First-principles data

AsN (space group Cmc21), sheet, 2 layers; RPBE; E_vac − E_CBM 3.24 eV
VB(110) (space group Fm-3m), 9.1 Å thin film; PBE; N(E) within ~0.2 eV of E_F 0.909 states/eV per atom